According to HSE06 on r2SCAN geometries, an O atom (bonded to 1 In and 3 Zn; to 4 Zn without the defect; 2.57 Å from the defect) at an O vacancy (charge +2; the missing O was bonded to 1 In and 3 Zn; nearest metals Zn at 1.7 Å, In at 2.0 Å, Zn at 2.6 Å, Zn at 3.1 Å and Zn at 3.2 Å) in a-InZnO (In:Zn = 1:3) (remark: such values missed their lab check; a learned potential made the glass; the sign means little, as η is near 1) has a ¹⁷O QCC (C_Q) of 2.69 MHz.
According to HSE06 hybrid DFT, Ga_In in bixbyite In₂O₃ (on the In site with 6 O neighbours at a mean 2.18 Å, net spin 1 μB at charge +1 and 0 μB at charge 0) (remark: the host also self-traps holes; such energies were too low in their lab check) has a vertical valence-band-to-defect transition energy, initial charge +1 of 1.43 eV.
At the r2SCAN meta-GGA level, an O atom (bonded to 2 In and 2 Zn; 2.82 Å from the defect) at interstitial H (charge -1; as H on metal; nearest metals Zn at 1.7 Å, Zn at 1.7 Å, Zn at 1.8 Å, In at 2.9 Å and Zn at 3.3 Å) in In-Ga-Zn oxide (amorphous, 5:1:6 metal atomic ratio) (remark: such values missed their lab check; a learned potential made the glass; usually not the lowest form at this charge; includes a lasting rearrangement of the glass) shows a ¹⁷O QCC (C_Q) of -0.88 MHz and an electric-field-gradient (EFG) asymmetry η of 0.61.
At the HSE06 on r2SCAN geometries level, a Zn atom (bonded to 4 O; 2.63 Å from the defect) at an O vacancy holding two H (charge +2; as one H on metal and a hydroxyl; the missing O was bonded to 1 In, 1 Ga and 1 Zn; nearest metals Ga at 1.8 Å, In at 2.4 Å, Zn at 2.5 Å, Zn at 3.0 Å and Ga at 3.6 Å) in amorphous InGaZnO4 (remark: such values missed their lab check; a learned potential made the glass; the sign means little, as η is near 1) shows a ⁶⁷Zn NQCC (C_Q) of -12.4 MHz.
According to rev-vdW-DF2, the reaction Ir(cyclo[CCHCHCHCH])(CH2CHCHCH2)* → Ir(CH2CHCHCH2)* + cyclo[CCHCHCHCH]* on Ir(211) has a r(Ir···C) of the scissile bond in the transition structure of 2.94 Å, a magnitude of the TS imaginary frequency with the slab atoms held fixed of 91 1/cm, a net adsorbate charge at the transition state from Bader analysis of -0.22 e and a ZPE correction to Ea,fwd of -0.02 eV.
At the PBEsol + non-self-consistent spin-orbit coupling on rescaled r2SCAN geometries level, an unsupported (111) film with a thickness of 0.46 nm, made of Mo [Im3̄m, cubic] (5 atomic layers, 300 K, current along [1-21]) (remark: not checked against measurements; very sensitive to the Fermi level) shows a width-normalised ballistic conductance for a chemical potential shift of -0.2 eV of 4.27 G₀/nm, a width-normalised ballistic conductance for a chemical potential shift of -0.1 eV of 4.97 G₀/nm, a width-normalised ballistic conductance for a chemical potential shift of +0.1 eV of 0.935 G₀/nm and a width-normalised ballistic conductance for a chemical potential shift of +0.2 eV of 1.21 G₀/nm.
According to DD-r2SCAN, Vac_Zr in baddeleyite (ZrO₂) (net spin 1 μB at charge -3 and 0 μB at charge -4) (remark: one charge is never the lowest (negative U); the carrier changes its orbital on the way; the host also self-traps holes; such barriers missed their lab check, and real ones can be far lower) has a nonradiative hole capture barrier in the Marcus approximation, charge state -4 before capture of 0.06 eV.
According to ωB97M-V/SMD//B3LYP-D4, the aqueous cleavage of the Ge-N bond of Ge(OH)3-NHGeH3 (a cluster model of germanium oxynitride) by HF2⁻ (3 further explicit waters, etchant at 1 mol/L, associative path) (remark: this method missed its lab check; the change with temperature is unreliable) has an effective activation Gibbs energy at 80 °C (maximum rise above the lowest preceding minimum, reactants included) of 34.9 kJ mol⁻¹ and a log10 of the pseudo-first-order Eyring rate constant per bond in s⁻¹ at 80 °C and 1 mol/L etchant of 7.7.
According to r2SCAN+rVV10, the reaction Hf(NMe2)4 → HfC8H24N4(H)* (in which the surface's O-H bond parts, with what it took from the surface in brackets; Hf(NMe2)4 = tetrakis(dimethylamido)hafnium) at a full inhibitor layer of acetylacetone (enol) (bound by Hacac + OH* → C5H7O2* + H2O; 3.3 per nm²) on a-HfO₂ with a surface OH coverage of 6.7 per nm² (1.19 nm² cell) (remark: one patch of a glass that a learned potential made) has a Bader net atomic charge of the reacting O at the saddle point of -1.34 e, a Bader net atomic charge of the reacting H at the saddle point of 0.58 e and a Bader net atomic charge of the reacting N at the saddle point of -1.21 e.
At the r2SCAN meta-GGA level, w-AlN:(Mg,O) with Mg substituting 2.08% of cations and O substituting 2.08% of anions (stress-free, one quasi-random Al47MgN47O cell, uniform polarization reversal through the layered hexagonal structure) (remark: not checked against measurements) shows a barrier height for polarization switching of 222.3 meV per formula unit and a relative energy of the reversed state (initial state = 0, dopants not redistributed) of 0.0 meV per formula unit.
At the TASK on r2SCAN+rVV10 geometries level, 2H-WSe₂ (P63/mmc) substitutionally doped with nitrogen to 6.7×10²⁰ cm⁻³ (2.08% of the selenium sites) (bulk layered crystal, periodic array of neutral dopants, at the undoped r2SCAN+rVV10 lattice, no spin-orbit coupling) (remark: not checked against measurements; its carriers are neither clearly free nor bound) shows a supercell magnetic moment per dopant atom of 0.48 Bohr magnetons, a N magnetic moment of 0.08 Bohr magnetons and a magnetic moment on the atoms neighboring N of 0.04 Bohr magnetons.
According to ωB97M-V//ωB97X-D3(BJ), the gas-phase dissociative electron attachment e⁻ + HfCp(OH)2 → Hf(OH)2⁻ + Cp (remark: not checked against measurements) has a 0 K thermochemical limit for the reaction of 4.04 eV.
According to rev-vdW-DF2 on r2SCAN+rVV10 geometries, one ruthenium atom on free-standing monolayer 1H-MoS₂ with one molybdenum vacancy (remark: not checked against measurements; a trap on the path costs more to leave; leaving the opening costs more) has a penetration barrier through the sheet from the landing site of 0.18 eV.
According to BEEF-vdW on rescaled rev-vdW-DF2 geometries, Pt substituting for one Al atom at a depth of 4.1 Å in Al/Co-terminated CoAl(110) (remark: the same calculation in rev-vdW-DF2 missed its lab check on pure metals; run without spin, though it may be magnetic) has a Pt_Al defect formation energy with chemical potentials from solid Pt and solid Al of 1.90 eV.
At the harmonic transition-state theory on optB88-vdW//rev-vdW-DF2 level, surface-mediated loss of the CH₃NC(CH₃)NCH₂ ligand, Cu(CH₃NC(CH₃)NCH₂)* → Cu* + CH₃NC(CH₃)NCH₂*, on Al-terminated θ-CuAl₂(001) (remark: the same calculation in rev-vdW-DF2 missed its lab check on barriers; the surface itself rearranges; no saddle, as the path falls straight to the products) shows a log10 of the site-normalized backward rate constant in s⁻¹ at unit coverages, 300 °C of 8.4.
According to PBEsol ΔSCF on r2SCAN+rVV10 geometries, a C atom (in C5HF6O2; bonded to 3 F and C; C-F 1.33 to 1.35 Å, C-C 1.55 Å) of reacted hexafluoroacetylacetone (enol) (split into C5HF6O2 (on Si) and H (on O)) on dried a-SiO₂ slab with a free OH coverage of 1.4 nm⁻² and strained Si exposed at the surface (coverage 0.69 per nm²) (remark: not checked against measurements; one small patch, and a learned potential made the glass; the surface is metastable, as it has a lower form; other products may be lower) has a ΔBE(C 1s) vs. Hhfac(g) (C bonded to 3 F and C, heavy neighbors at 1.34, 1.34, 1.34, 1.52 Å) of -1.13 eV.
According to RPBE, cluster of 3 W atoms on Al(111) (lowest form found, unreacted with the surface) (remark: the same calculation in r2SCAN+rVV10 missed its lab check) has an energy gain per atom on clustering of isolated adatoms (positive if clustering is favorable) of 1.63 eV, an energy per atom relative to the bulk metal of 2.41 eV and a cohesive energy per atom of the adsorbed cluster, including its bonding to the surface, vs. free atoms (positive = bound) of 5.24 eV.
According to optB88-vdW//rev-vdW-DF2, the reaction RuCl4* → RuCl3* + Cl* on Ru/Si-terminated CsCl-type RuSi(110) (remark: this method puts whole depositions too far uphill) has a surface reaction energy ΔE, each adsorbate in its own cell of 0.02 eV.
At the rev-vdW-DF2 level, a fully strained (unrelaxed in-plane) epitaxial Pt layer on Ta(100) (remark: the same calculation in r2SCAN+rVV10 missed its lab check on wetting) shows an energy per atom to add ML 1, referenced to strain-free bulk metal (negative if wetting) of -1.74 eV, a ΔEf (ML 2) per atom vs. unstrained bulk metal of -0.08 eV, a ΔEf (ML 3) per atom vs. unstrained bulk metal of 0.34 eV, a surface energy change Δγ at 1 ML, with the film metal referenced to its bulk of -2.56 J/m² and an E_buried − E_overlayer per film atom, for the first monolayer under the top substrate layer of 1.14 eV.
At the a collision-limit estimate on ωB97M(2)//PBE0-D3(BJ) level, the gas-phase reaction LuF3 → LuF2 + F (remark: not checked against measurements) shows an upper-bound log10 k(p→∞) at 200 °C, with k in s⁻¹ of -50.3, an upper-bound log10 k(p→∞) at 300 °C, with k in s⁻¹ of -38.5 and an upper-bound log10 k(p→∞) at 400 °C, with k in s⁻¹ of -30.3.
At the ωB97M-V//ωB97X-D3(BJ) level, the reactant complex of the gas-phase protolysis CuCl + CH3CH(CH3)OH → Cu(CH3CH(CH3)O) + HCl (singlet) (remark: not checked against measurements) shows an enthalpy change from the free reactants at 298 K of -126.1 kJ mol⁻¹.
According to ωB97M-V//ωB97X-D3(BJ), dissociative electron attachment to gas-phase HfHF yielding HfH⁻ + F (remark: not checked against measurements; spin-contaminated) has a 0 K thermochemical limit for the reaction of 6.54 eV.
According to PBEsol on r2SCAN geometries, In on Ti's site in amorphous Ti42C17N41 (mean over sites) (remark: not checked against measurements; a learned potential made the glass; some hops end in hardly any well; sites were chosen for an easy hop of the host's atom) has a barrier to jump into a neighbouring Ti vacancy of 0.41 eV.
According to HSE06 hybrid DFT, Mg_Al in α-Al₂O₃ [R3̄c, rhombohedral] (in its lowest form at each charge) (remark: the supercell may bias an open shell's anisotropy; not checked against measurements) has a hydrostatic strain-induced shift in formation energy for charge state q = 0 at ΔV/V = -1.5% of 129 meV, a hydrostatic strain-induced shift in formation energy for charge state q = 0 at ΔV/V = +1.5% of -130 meV, a ΔE_form (-2% biaxial strain, (001) plane, q = 0) of 294 meV, a ΔE_form (+2% biaxial strain, (001) plane, q = 0) of -333 meV, a ΔE_form (-1% strain, uniaxial stress ∥ [100], q = 0, most stable orientation) of 50 meV and a ΔE_form (+1% strain, uniaxial stress ∥ [100], q = 0, most stable orientation) of -65 meV.